Task: estimate the r2SCAN result for an O atom (bonded to 1 In and 2 Zn at 1.89 to 2.07 Å) in amorphous In-Zn oxide (In:Zn = 1:5) (defect-free, quenched sample 4) (remark: such values missed their lab check; a learned potential made the glass; the sign means little, as η is near 1).
Answer: ¹⁷O quadrupolar coupling constant C_Q 3.30 MHz and EFG tensor asymmetry 0.90

Task: estimate the HSE06 on r2SCAN geometries result for an O atom (bonded to 3 Ga; 3.28 Å from the defect) at an O vacancy holding one H (charge +1; as H on metal; the missing O was bonded to 2 Ga and 1 Zn; nearest metals Ga at 1.7 Å, Zn at 2.2 Å, Ga at 2.9 Å, Ga at 3.0 Å and Zn at 3.3 Å) in amorphous In-Ga-Zn oxide (In:Ga:Zn = 1:2:1) (remark: such values missed their lab check; a learned potential made the glass; includes a lasting rearrangement of the glass).
Answer: ¹⁷O quadrupolar coupling constant C_Q 4.19 MHz

Task: estimate the r2SCAN result for Hf on Ge's site next to a vacancy of Ge in alpha-quartz GeO2 (space group P3121) (charge 0, atom: O with 1 Ge at 1.72 Å and 1 Hf at 2.01 Å, 2.0 Å from the defect).
Answer: ground-state Bader charge of O -1.27 e and defect-induced change in the Bader charge on oxygen -0.01 e

Task: estimate the HSE06 result for Ga replacing Si adjacent to C replacing O in low quartz (silicon(IV) oxide) (energetically preferred configuration in each charge state) (remark: the supercell may bias an open shell's anisotropy; not checked against measurements).
Answer: hydrostatic strain-induced shift in formation energy for charge state q = 0 at ΔV/V = -1.5% -15 meV, hydrostatic strain-induced shift in formation energy for charge state q = 0 at ΔV/V = +1.5% 30 meV, strain-induced shift in formation energy under -2% in-plane biaxial strain on (001), charge state q = 0 -220 meV, strain-induced shift in formation energy under +2% in-plane biaxial strain on (001), charge state q = 0 328 meV, formation energy at -1% strain under [100] uniaxial stress relative to the unstrained crystal, charge state 0, energetically most favourable orientation -149 meV and formation energy at +1% strain under [100] uniaxial stress relative to the unstrained crystal, charge state 0, energetically most favourable orientation -24 meV

Q: What does r2SCAN give for an O atom (neighbours In at 2.09 Å (which has 4 O), In at 2.22 Å (6 O), In at 2.24 Å (6 O), In at 2.45 Å (6 O)) in In2O3 with an amorphous structure (defect-free, melt-quenched sample 7) (remark: not checked against measurements; a learned potential made the glass)?
A: The initial-state contribution to the O 1s binding energy shift from the average over O atoms in the defect-free film is 0.22 eV.

Task: estimate the r2SCAN result for amorphous InGaZnO4 with one added Mn atom (charge state q = +4, lowest-energy site per supercell, averaged over supercells) (remark: this method missed its lab check; a learned potential made the glass).
Answer: separation of the manganese atom from its closest neighbor 1.80 Å

Q: What does optB86b-vdW on r2SCAN geometries give for Sc diffusing by the vacancy mechanism in Al1 Os1 (space group No. 221) (on the Al sublattice, in a pair with one Al vacancy) (remark: not checked against measurements; in the lowest pair an atom of Os has filled the Al vacancy and left its own site empty)?
A: The Eb(solute–vacancy), with Eb > 0 for attraction is 0.18 eV.

Q: What does LAK on r2SCAN geometries give for an O atom (bonded to 2 Ga and 1 Zn; 3.46 Å from the defect) at an O vacancy with one H 3.4 Å away (charge +1; as H on metal; the missing O was bonded to 2 Ga and 1 Zn; the metals nearest to the vacant site are Ga at 1.7 Å, Ga at 2.0 Å, Zn at 2.1 Å, Ga at 3.3 Å and Zn at 3.4 Å) in amorphous Ga-Zn oxide (Ga:Zn = 2:1) (remark: such values missed their lab check; a learned potential made the glass)?
A: The ¹⁷O quadrupolar coupling constant C_Q is 5.16 MHz.

Q: What does DD-PBE0 on HSE06 geometries give for W replacing Hf adjacent to Mg replacing Hf in ordered Hf0.5Zr0.5O2 (space group No. 7) (polar orthorhombic phase, Hf and Zr in alternate (001) planes, charge -2, spin 1, about C1 symmetry, nucleus: Mg with 6 O at 2.07 to 2.30 Å, part of the defect, 3.57 Å from the atom with the most spin) (remark: the sign means little, as η is near 1)?
A: The e²qQ/h for ²⁵Mg is -4.80 MHz.

Task: estimate the r2SCAN result for an H atom (neighbours Zn at 1.57 Å (which has 3 O), Ga at 1.94 Å (3 O); nearest O at 2.48 and 2.77 Å) at an O vacancy holding one H (charge -1; as H on metal; the missing O was bonded to 2 Ga and 1 Zn; nearest metals Ga at 1.5 Å, Ga at 1.6 Å, Zn at 2.0 Å, Ga at 3.5 Å and Zn at 3.5 Å) in amorphous phase of In-Ga-Zn-O with 1:3:2 cation stoichiometry (remark: such values missed their lab check, which had only other elements; a learned potential made the glass; metals trap two of the electrons, and in HSE06 such forms are almost never as stable as charge +1).
Answer: quadrupolar coupling C_Q(²H) 0.067 MHz and EFG tensor asymmetry 0.26

Task: estimate the r2SCAN result for substitutional zirconium on an tantalum site in a-Ta39Al14N47 (averaged over sites) (remark: not checked against measurements; a learned potential made the glass; sites were chosen for an easy hop of the host's atom).
Answer: binding energy to a neighboring Ta vacancy (positive = attractive) 0.13 eV, activation barrier for a jump into an adjacent vacant Ta site 1.06 eV and Q − Q_self for the vacancy hop, with Ta as the self-diffusing atom (barrier difference less binding) -0.54 eV

Q: What does ωB97M-V//ωB97X-D3(BJ) give for the gas-phase dissociation Ti(NHtBu)(OMe)3⁻ → Ti(OMe)3 + NHtBu⁻ (remark: not checked against measurements)?
A: The 0 K dissociation energy is 2.98 eV.

Q: What does LAK on r2SCAN geometries give for an O atom (bonded to 2 Ga; 3.40 Å from the defect) at an O vacancy holding one H (charge -1; as H on metal; the missing O was bonded to 3 Ga; nearest metals Ga at 1.9 Å, Ga at 2.2 Å, Ga at 2.5 Å, Ga at 2.5 Å and Ga at 2.9 Å) in non-crystalline In-Ga oxide of metal composition In:Ga = 1:2 (remark: such values missed their lab check; a learned potential made the glass; metals trap two of the electrons, and in HSE06 such forms are almost never as stable as charge +1; includes a lasting rearrangement of the glass)?
A: The ¹⁷O quadrupolar coupling constant C_Q is -5.82 MHz.

Task: estimate the PBE0-D3(BJ)/SMD//B3LYP-D4 with no outer waters result for the aqueous conversion of [Fe(C2H4NO2)2(H2O)2] (octahedral, quintet, ligand bound by 2 amine N and 2 carboxyl O) to [Fe(C2H4NO2)2(H2O)3] (octahedral, quintet, ligand bound by 2 amine N and 1 carboxyl O) (balanced by liquid water; ligand, in any protonation state: glycinate) (remark: not checked against measurements).
Answer: standard Gibbs energy change (ΔG°, 25 °C) 24.5 kJ/mol

Task: estimate the PBE0-D3(BJ)//ωB97X-D3(BJ) result for the gas-phase dissociative ionization e⁻ + CoCp(PF3) → CoCp⁺ + PF3 + 2 e⁻ (remark: not checked against measurements).
Answer: thermodynamic threshold (T = 0 K) 8.54 eV

Q: What does ωB97X-D3(BJ) give for the gas-phase oxidative addition Rh(C2H4)2(acac) + HI → RhH(C2H4)2(acac)I (acac: acetylacetonate) (remark: a species has a lower, rearranged form)?
A: The Hirshfeld charge on Rh in the product is 0.38 e.

Q: What does optB88-vdW//rev-vdW-DF2 give for CHCCO adsorbed on the Rh(100) surface (remark: the same calculation in rev-vdW-DF2 missed its lab check)?
A: The ΔEf (vs. CH4(g), H2O(g), H2(g)) is 3.38 eV.

Task: estimate the RPBE + harmonic transition-state theory on rescaled rev-vdW-DF2 geometries and vibrations result for O out-diffusion at the Si-terminated C49-TiSi2(021) surface (axes a < c < b, 1.2 O atoms/nm², from its most stable site up to 2.37 Å deep to that on the surface) (remark: not checked against measurements; the real surface would probably be partly covered by its own adatoms; metastable, as a structure with a displaced host atom lies lower; the saddle leads to a state with a displaced host atom).
Answer: log₁₀[k(200 °C)/s⁻¹] 9.7, log₁₀[k(300 °C)/s⁻¹] 10.3 and log₁₀[k(400 °C)/s⁻¹] 10.6

Task: estimate the r2SCAN result for Se substituting for Ti at the unstable stacking fault for 1/3[-12-10] slip on (10-10) in titanium (space group No. 194) (remark: this method probably overstates the magnetism).
Answer: magnetic moment of the selenium atom on the lattice site closest to the fault 0.04 Bohr magnetons and local magnetic moment on Se in the bulk-like region away from the fault 0.00 Bohr magnetons

Q: What does r2SCAN give for P on Ge's site next to Sn on Ge's site in diamond-cubic Ge (space group Fd-3m) (at the measured lattice, charge +1)?
A: The Ge Bader charge (mean of 3 atoms, 3.0 Å from defect centre) is 0.16 e, the Ge Bader charge (mean of 2 atoms, 3.2 Å from defect centre) is -0.09 e, the Bader effective charge of an individual Ge atom at a distance of 3.3 Å from the defect center is -0.09 e, the Ge Bader charge (mean of 2 atoms, 4.1 Å from defect centre) is 0.00 e, the Ge Bader charge (mean of 3 atoms, 4.2 Å from defect centre) is 0.00 e and the Ge Bader charge (mean of 3 atoms, 5.0 Å from defect centre) is 0.00 e.

Task: estimate the r2SCAN with HSE06 band edges result for Cr on In's site in InAlP2 (space group P-4m2) (with the pure elements as reservoirs) (remark: not checked against measurements).
Answer: ΔHf (EF = E_VBM + Eg/2) 1.10 eV and most stable charge state with the Fermi level at midgap 0.00 e

Task: estimate the HSE06 on r2SCAN geometries result for an In atom (bonded to 5 O at 2.03 to 2.30 Å) in amorphous In-Ga oxide (In:Ga = 2:1) (defect-free, quenched sample 3) (remark: such values missed their lab check, which had only other elements; a learned potential made the glass).
Answer: ¹¹⁵In nuclear quadrupole coupling constant (C_Q) -377 MHz

Task: estimate the transition-state theory on rev-vdW-DF2 with r2SCAN+rVV10's prefactor result for an isolated Co adatom on clean β-Si3N4(0001) (remark: the same calculation in r2SCAN+rVV10 missed its lab check on barriers; the adatom is metastable, as it's lower once it enters or rearranges the surface; the surface is metastable, as it has a lower form).
Answer: adatom hop rate per path along the easy diffusion direction at 25 °C 4.6e-13 s⁻¹, adatom hop rate per path along the easy diffusion direction at 100 °C 4.8e-08 s⁻¹, adatom hop rate per path along the easy diffusion direction at 250 °C 0.025 s⁻¹ and adatom hop rate per path along the easy diffusion direction at 400 °C 38 s⁻¹

Task: estimate the PBEsol result for the band of the wag of PH2 bonded to Si (one mode per cell) at the reacting site after the step PH3(g) → PH2* + H* (at the two atoms of one dimer (bare Si and bare Si)) on bare Si0.75Ge0.25(001)-2×1 (computational cell 2.4 nm² in area) (remark: the product may have lower forms).
Answer: vibrational frequency in the harmonic approximation 607 1/cm